Computed values

Calculations on a Lu–Lu defect pair (Lu_Hf–Lu_Hf) in baddeleyite-type HfO₂ (charge -1, spin 1/2, about C1 symmetry, nucleus: O with 2 Hf at 2.01 to 2.03 Å and 1 Lu at 2.25 Å, 2.79 Å from the atom with the most spin) with PBEsol on HSE06 geometries (remark: this charge is never the stable one) yield an isotropic ¹⁷O hyperfine coupling a of -2.61 MHz, an axial ¹⁷O hyperfine coupling b (A∥ = a + 2b) of -8.47 MHz, a quadrupole coupling eQVzz/h of ¹⁷O of 1.15 MHz and a net spin on the atom (in its Voronoi cell) of 0.053 electrons. Calculations on Hf on Zr's site next to Mg on Zr's site in monoclinic ZrO2 in P21/c (charge -1, spin 1/2, about C1 symmetry, nucleus: O with 3 Zr at 2.03 to 2.18 Å, 2.87 Å from the atom with the most spin) with PBEsol on HSE06 geometries (remark: this charge is never the stable one) yield an isotropic ¹⁷O hyperfine coupling a of -3.22 MHz, an axial ¹⁷O hyperfine coupling b (A∥ = a + 2b) of -8.13 MHz, a quadrupole coupling eQVzz/h of ¹⁷O of -1.08 MHz and a net spin on the atom (in its Voronoi cell) of 0.051 electrons. Calculations on an O–Ga defect pair (Oᵢ–Ga_Al) in α-Al₂O₃ (charge -1, spin 1/2, about C1 symmetry, nucleus: O with 3 Al at 1.85 to 2.05 Å and 1 O at 1.86 Å, part of the defect, 1.86 Å from the atom with the most spin) with PBEsol on HSE06 geometries (remark: this charge is never the stable one) yield an isotropic ¹⁷O hyperfine coupling a of -52.7 MHz, an axial ¹⁷O hyperfine coupling b (A∥ = a + 2b) of -73.1 MHz, a quadrupole coupling eQVzz/h of ¹⁷O of -5.71 MHz and a net spin on the atom (in its Voronoi cell) of 0.421 electrons.